Simulation summary

elemental silicon (Fd-3m), cleavage along a (111) plane doped with Sb at Si sites, 1.95 Sb per nm² or 1 per 4 primitive cells of the plane, neutral cell, cut between atomic planes 2.36 Å apart; r²SCAN (remark: on a k-mesh that may miss the band edges); calculated Eg with the two halves rigidly pulled apart by 2.2 Å 0.28 eV
amorphous SiO2 with 4.1 OH per nm², inhibitor layer of CF3COOH (bound by CF3COOH + OH* → C2O2F3* + H2O), 1.45 nm² cell; ωB97M-V//r2SCAN+rVV10 (remark: r2SCAN+rVV10 missed its lab check on layers' densities and losses; one patch of a glass that a learned potential made; the slab has a lower form); reaction energy per molecule for raising the grafting density from 0 to 0.7 nm⁻² -0.08 eV; reaction energy per molecule for raising the grafting density from 0.7 to 1.4 nm⁻² 0.20 eV; reaction energy per molecule for raising the grafting density from 1.4 to 2.1 nm⁻² 0.05 eV; reaction energy per molecule for raising the grafting density from 2.1 to 2.8 nm⁻² -0.01 eV; reaction energy per molecule for raising the grafting density from 2.8 to 3.4 nm⁻² 0.21 eV; reaction energy per molecule for raising the grafting density from 3.4 to 4.1 nm⁻² 0.76 eV
pristine Co(0001), reaction Ru(tmm)(CO)3 → C7H5O3Ru* + H* (by C-H scission; Ru(tmm)(CO)3 = tricarbonyl(trimethylenemethane)ruthenium), 0.84 nm² cell; r2SCAN+rVV10; Bader partial charge on the reacting C atom in the transition-state structure -0.41 e; Bader partial charge on the reacting H atom in the transition-state structure -0.09 e
surface reaction CH2NCH2(ads) + O(ads) → CH2NCH(ads) + OH(ads) on Cu(111); harmonic transition-state theory on optB88-vdW//rev-vdW-DF2 (remark: the same calculation in rev-vdW-DF2 missed its lab check on barriers); log10 of the forward rate coefficient in s⁻¹ per surface site at 200 °C, for unit coverages of the reactants 3.3; log10 of the forward rate coefficient in s⁻¹ per surface site at 300 °C, for unit coverages of the reactants 5.0; log10 of the forward rate coefficient in s⁻¹ per surface site at 400 °C, for unit coverages of the reactants 6.2; log10 of the reverse reaction rate per site in s⁻¹ at unit coverages and 300 °C 5.1
amorphous Ta2O5 with 4.7 OH per nm², bis(ethylcyclopentadienyl)ruthenium adsorbed on a full inhibitor layer of acetylacetone (enol) (bound by Hacac + OH* → C5H7O2* + H2O; 3.1 per nm²), less one molecule per cell,, 1.27 nm² cell, gas at 10 Pa; transition-state theory on optB88-vdW//r2SCAN+rVV10 (remark: not checked against measurements; one patch of a glass that a learned potential made; the slab has a lower form; with estimated vibrations); common logarithm of the fraction of sites occupied by the intact molecule at equilibrium at 250 °C, disregarding reactions -2.0
amorphous 4:1:1 indium-gallium-zinc oxide, O atom (bonded to 2 In and 1 Zn; 3.02 Å from the defect) at interstitial H (charge -1; as H on metal; nearest metals In at 1.8 Å, Zn at 2.1 Å, In at 2.6 Å, Zn at 2.8 Å and In at 3.0 Å); LAK on r2SCAN geometries (remark: such values missed their lab check; a learned potential made the glass; usually not the lowest form at this charge); ¹⁷O quadrupolar coupling constant C_Q 4.91 MHz
YMgTl (P-62m), r2SCAN structure; HSE06; ρλ along the a axis at constant λ 190 ×10⁻¹⁶ Ω m²; resistivity–mean free path product for transport along c, constant-λ approximation 68.6 ×10⁻¹⁶ Ω m²; ratio λ/⟨σ⟩ of mean free path to direction-averaged conductivity (constant λ) 120 ×10⁻¹⁶ Ω m²
amorphous 1:3:6 indium-gallium-zinc oxide, O atom (bonded to 1 Ga and 3 Zn; 2.67 Å from the defect) at an O vacancy holding one H (charge -1; as H on metal; the missing O was bonded to 1 Ga and 2 Zn; nearest metals Ga at 1.5 Å, Zn at 1.7 Å, Zn at 1.8 Å, Zn at 2.7 Å and Ga at 3.3 Å); HSE06 on r2SCAN geometries (remark: such values missed their lab check; a learned potential made the glass; metals trap two of the electrons, and in HSE06 such forms are almost never as stable as charge +1); ¹⁷O quadrupolar coupling constant C_Q 3.63 MHz
ZB indium monoarsenide, Sn substitutional on As (Sn_As), charge -1; HSE06; isotropic on-site force constant of Sn 10.5 eV/Å²
the aqueous cleavage of the Ga-O bond of Ga(OH)2(H2O)-OSi(OH)3 (a cluster model of a silicate of Ga) by HF with H3O⁺, 3 further explicit waters, etchant at 1 mol/L, its parts already together, a path on which the metal first binds the new group; r2SCAN-D4/SMD//B3LYP-D4 (remark: this method missed its lab check; includes the metal's uptake of water; the metal may hold too few waters; forms with a further bridge, which can be much lower, were left out); ΔGRC relative to isolated reactants (T = 25 °C) -29.5 kJ mol⁻¹; Gibbs free energy of the first transition state (Ga-F bond formation and H transfer) relative to the separated reactants at 25 °C -8.2 kJ mol⁻¹; ΔG of the first intermediate (bond unbroken, new non-aqua ligand on the metal) vs. separated reactants at 25 °C -59.1 kJ mol⁻¹; Gibbs free energy of the second transition state (H transfer) relative to the separated reactants at 25 °C -26.6 kJ mol⁻¹; relative free energy of the bond-intact second intermediate bearing a new non-aqua ligand on the metal (25 °C, sum of isolated reactants set to zero) -31.1 kJ mol⁻¹; ΔG(TS3, Ga–O cleavage) vs. separated reactants at 25 °C -21.8 kJ mol⁻¹
Mn-doped monoclinic Hf0.5Zr0.5O2 (P21/c) with Mn on 3.12% of cation sites and charge-compensating vacancies on 1.56% of O sites, stress-free, one quasi-random Zr16Hf15MnO63 cell; HSE06 on r2SCAN+rVV10 geometries (remark: not checked against measurements); calculated bandgap energy (counting any defect levels) 3.87 eV
elementary step CHCHO* + * → C2H2* + O* on Ni(111); harmonic transition-state theory on RPBE//rev-vdW-DF2; base-10 logarithm of the forward reaction rate constant in s⁻¹ at 200 °C 0.2; base-10 logarithm of the forward reaction rate constant in s⁻¹ at 300 °C 2.4; base-10 logarithm of the forward reaction rate constant in s⁻¹ at 400 °C 3.9; log10 of the reverse reaction rate per site in s⁻¹ at unit coverages and 300 °C -1.8